Computed values

compound & symmetry & system & functional & remark & result \\
\hline
yttrium bromide YBr3 & - & neutral V_Y defect in a sheet, 32-atom simulation cell, Br-rich chemical potentials & HSE06 & doubtful: it includes the strain energy of another functional's geometry & energy of formation 2.46 eV \\
monoclinic Al2In4N5As & No. 8 & - & MACE-MPA-0 (machine-learned potential) & - & formation enthalpy -0.33 eV/atom \\
trigonal barium niobium oxide Ba5Nb4O15 & No. 164 & Te_Nb defect (6-fold site), 1/4 substitution & PBEsol & - & total spin moment per cell 0.999 μ_B; maximum atom-resolved spin moment 0.160 μ_B \\
rhombohedral titanium rhodium carbide Ti2RhC & No. 166 & - & SevenNet-0 (machine-learned potential) & without LO-TO splitting & highest Γ-point phonon frequency 566 1/cm \\
Ta2Te5Se3 & Pm & - & MACE-MPA-0 (machine-learned potential) & - & bulk modulus B 34 GPa \\
hexagonal hafnium silver antimonide Hf6AgSb2 & No. 189 & - & r2SCAN & - & volume per atom 21.4 Å3/atom \\
tetragonal titanium iridium oxide Ti3IrO & No. 140 & neutral V_Ti defect (14-fold site), simulation box of 30 atoms & HISS & - & mean density of states in a window of roughly ±0.4 eV centred on EF 0.375 states/eV per atom \\
monoclinic Ca4BiSb3O14 & No. 12 & - & HSE06 & - & volume per atom 13.1 Å3/atom \\
CsCl-type LuCd & - & (110) surface plane, 10.2 Å thick layer & rev-vdW-DF2 & - & work function 3.83 eV \\
trigonal tungsten molybdenum nitride WMo5N3 & No. 156 & neutral V_N defect (site 3 of 3), 36-atom cell, μi = μi(pure element) & PBEsol & - & energy of formation 1.45 eV \\
monoclinic AgCuGeSe3 & No. 9 & (010) surface plane, 12.1 Å thick layer & PET-MAD-S 1.6 (machine-learned potential) & - & γ_surf 0.33 J/m2 \\
Hf2NbAl & Cmcm & neutral H interstitial, 32-atom cell & r2SCAN & - & mean density of states in a window of roughly ±0.4 eV centred on EF 0.848 states/eV per atom \\
tetragonal intermetallic RuCoCu2 & No. 123 & - & HISS & - & mean density of states in a window of roughly ±0.4 eV centred on EF 0.429 states/eV per atom; spin polarisation of the electronic states near the Fermi level -32.21 %; maximum atom-resolved spin moment 2.212 μ_B \\
TaW3S4Se4 & Pmm2 & As substituting for Se (next to 3 W), 1 in 8 & r2SCAN+D3(BJ) & - & lattice constant a 3.280 Å; b lattice parameter 12.57 Å; unit cell dimension c 5.685 Å; mean dopant-site bond length (CN = 3) 2.535 Å; relative change in mean atomic volume -0.432 % \\
tetragonal intermetallic Pu2Pd2In & No. 127 & (100) surface plane, 7.4 Å thick layer & LDA & not the ground state & magnetization M 2.22 μ_B/atom \\
La8AuZn2 & P-1 & neutral Zn vacancy, 33-atom cell, from the pure elements & PET-MAD-S 1.6 (machine-learned potential) & - & energy of formation 0.75 eV \\